First-principles data

Compound	Symmetry	System	Method	Remark	Result
single oxygen vacancy with an added NH unit near the amorphous HfO2/amorphous SiO2 heterointerface	-	d_int = 1.2 Å (in a-HfO2, from interface #1)	HISS	one site in one model; not checked against measurements	NH-radical binding energy (bound if >0), q = 0 before and after binding 7.04 eV; NH binding energy E_b (vs. free radical, E_F at the a-HfO2 CBM, positive = bound) 7.04 eV
a free-standing (100) film of 6 cation layers cut from antipolar orthorhombic (Pbca) Hf0.5Zr0.5O2	-	indexed on a 10.0 × 5.2 × 5.1 Å cell, Hf and Zr in alternate planes, with 1 × (3 O replaced by 2 N) on each face per 27 Å² cell	r2SCAN+rVV10	not checked against measurements	relative change in interlayer spacing from the bulk value for cation layers 1 and 2 (layer 1 at the face with the higher vacuum level) -0.8 %; relative change in interlayer spacing from the bulk value for cation layers 2 and 3 (layer 1 at the face with the higher vacuum level) -0.7 %; relative change in interlayer spacing from the bulk value for cation layers 3 and 4 (layer 1 at the face with the higher vacuum level) 0.0 %; relative change in interlayer spacing from the bulk value for cation layers 4 and 5 (layer 1 at the face with the higher vacuum level) -0.4 %; relative change in interlayer spacing from the bulk value for cation layers 5 and 6 (layer 1 at the face with the higher vacuum level) -8.7 %
complex of MoO(C2H5)Cl2 with Al(C2H5)2Cl formed when MoOCl3 and Al(C2H5)3 exchange ligands in the gas phase	-	spin-1/2 state	ωB97X-D3(BJ)	-	aluminum–chlorine distance for the bond that the reaction forms 2.30 Å; MBO of the Al–Cl bond that forms in the reaction 0.57
Nb4N3	I4/mmm	Ir on Nb's site, the lowest of the inequivalent sites, rich limits set by the pure elements or spontaneous vacancies, ignoring other compounds	RPBE on r2SCAN geometries	not checked against measurements	dissolution energy of Ir from bulk Ir (Nb-rich) 3.00 eV; dissolution energy of Ir from bulk Ir (N-rich) 1.63 eV
single hydrogen atom at an oxygen vacancy site in a-SnO2	-	averaged over sites, E_F = CBM, ½O2 and ½H2 references	DD-PBE0	a learned potential made the glass; not checked against measurements	E_f (q = +1) 2.80 eV
β-Si3N4(0001) with 6.0 NH2 and 6.0 NH per nm²	-	band of the N-H stretch of weakly hydrogen-bonded NH2 bonded to Hf and Si (the lower in wavenumber of 2 such; one mode per cell) at the reacting site after the step N-H* + HfBr4 → N-HfBr3* + HBr, 1.5 nm² cell	rev-vdW-DF2	not checked against measurements; the product may have lower forms	infrared band strength per cell for out-of-plane polarisation 36 km/mol
amorphous InGaO_x (In/Ga = 1/2)	-	Ga atom (bonded to 5 O; 2.67 Å from the defect) at interstitial H (charge -1; as a hydroxyl; nearest metals Ga at 2.4 Å, In at 2.6 Å, Ga at 2.7 Å, Ga at 2.8 Å and Ga at 3.1 Å)	DFT (r2SCAN)	such values missed their lab check; a learned potential made the glass; metals trap two of the electrons, and in HSE06 such forms are almost never as stable as charge +1; includes a lasting rearrangement of the glass	⁷¹Ga NMR quadrupolar coupling parameter C_Q 20.2 MHz; asymmetry parameter η of the electric field gradient tensor 0.34
SiO2 on (001)-oriented Si0.75Ge0.25 strained to match the silicon lattice	-	Si atom (bonded to 1 H at 1.66 Å, 3 Si at 2.32 to 2.33 Å and 1 Ge at 2.57 Å; bonded to the added H; 8.0 Å into the Si0.75Ge0.25 from the other interface) at interstitial H (charge -1; 8.9 Å into the Si0.75Ge0.25 from the interface) in a stack	r2SCAN ΔSCF on HSE06 geometries	atoms' shifts narrowly missed their lab check; one small model of the interface; the alloy is an ordered stand-in; the frozen core made Si's shifts 12% too large in test molecules	Si 2p binding energy shift referenced to the average in the interior of defect-free Si0.75Ge0.25 -0.47 eV
zinc-blende InP	F-43m	P_{In}–O_{P} pair, q = +3	DFT (r2SCAN)	such values missed their lab check, which had only other elements; one k-point can split like atoms by about 0.3 eV	initial-state chemical shift of the phosphorus 2p binding energy for one atom 1.4 Å from the centre of the defect, referenced to the perfect lattice 3.64 eV; initial-state E_B(defective) − E_B(pristine) for P 2p, averaged over 3 atoms 3.0 Å from the defect center 1.30 eV; initial-state E_B(defective) − E_B(pristine) for In 3d, averaged over 3 atoms 3.5 Å from the defect center 1.29 eV; initial-state E_B(defective) − E_B(pristine) for In 3d, averaged over 6 atoms 4.3 Å from the defect center 0.81 eV; initial-state E_B(defective) − E_B(pristine) for In 3d, averaged over 2 atoms 5.3 Å from the defect center 0.64 eV
amorphous InGaO_x (In/Ga = 2/1)	-	In atom (bonded to 5 O at 2.04 to 2.18 Å), no defects, quench #7	r2SCAN with semicore states	such values missed their lab check, which had only other elements; a learned potential made the glass; the sign means little, as η is near 1	QCC C_Q for In-115 206 MHz
TiSi2	Fddd	freestanding (111) thin film (t = 1.24 nm), axes labelled so that a is shortest and c longest, 20-layer slab, both surfaces Si-terminated, cut plane 0.28 Å above the next Si layer, 4.4 O atoms/nm² in an ordered overlayer on the upper surface	RPBE on rescaled r2SCAN geometries	not checked against measurements; partly reconstructed from the ideal cut; for the clean film: partly reconstructed from the ideal cut	energy of adsorption per oxygen atom from 1/2 O2, negative when bound, neglecting zero-point vibrations -3.40 eV
C-substituted AlP (F-43m, Al-site dopant fraction 6.25%, dopant concentration 1.5×10²¹ cm⁻³)	-	non-SOC calculation, ordered array of neutral impurities, host at its undoped r2SCAN lattice constants	DFT (r2SCAN)	not checked against measurements	calculated average energy above E_v of the dopant-induced gap band in the majority-spin channel 1.55 eV; calculated lower edge of the majority-spin in-gap impurity band relative to the VBM 1.29 eV; calculated energy above E_v of the top of the majority-spin impurity band in the band gap 1.64 eV; fractional occupancy f of the majority-spin impurity band within the gap 90 %; in-gap IB weight on C (majority spin, ↑) 23 %; contribution of the atoms neighboring C to the majority-spin in-gap impurity band 41 %